Computed values

Compound  Space group  System  Functional  Result
tetragonal BO4Sb  I-4  neutral V_B center, periodic cell with 24 atoms  r2SCAN  computed HOMO-LUMO energy gap ΔE_HL 0.056 eV
orthorhombic ordered Ge0.25Si0.75O2  Immm  Fe_Si center (site 1 of 2), 1-in-9 replacement  HSE06  computed HOMO-LUMO energy gap ΔE_HL 2.098 eV; net μ_spin per cell 2 μB; largest single-site spin moment (m_max) 1.853 μB